Computed values

At the LDA level, a tellurium atom occupying a selenium lattice site (Te(Se)) in 1T-platinum(IV) selenide (P-3m1) (1 in 18) (remark: doubtful: it includes the strain energy of another functional's geometry) shows a substitution energy of 0.1 eV.